DFT results

Formula  Space group  Case  Functional  Remark  Result
ScGe2SbSe5  P3m1  -2.25% (0001) biaxial strain  DFT (LDA)  doubtful: the gap is so narrow that the bands may be inverted  electron effective mass 0.58 m₀
ordered Hf0.25Zr0.75O2  P-4m2  -  DFT-PBEsol  -  volume per atom 11.0 Å³/atom